Simulation summary

DFT (r2SCAN) predicts that TiO2 (space group P3121) (remark: doubtful: it includes the strain energy of another functional's geometry) has a formation energy from the elements of -3.2 eV per atom. When TiO2 (phase not stated) is measured, the formation enthalpy is -944.7 kJ/mol (298 K). DFT-PBE predicts that orthorhombic Al$_{4}$Ni$_{2}$W$_{3}$ (space group C222, orthorhombic) has a calculated VBM–CBM gap of 0.0 eV. DFT-PBEsol gives Li5TiP3 (space group C2/c) (remark: doubtful: it includes the strain energy of another functional's geometry) a formation energy from the elements of -0.8 eV per atom. MACE-MPA-0 (machine-learned potential) gives cubic FeMnNi$_{6}$ (space group Fm$\bar{3}$m, cubic) a lowest optical-branch frequency at the BZ center (negative for an imaginary mode) of 137.0 1/cm.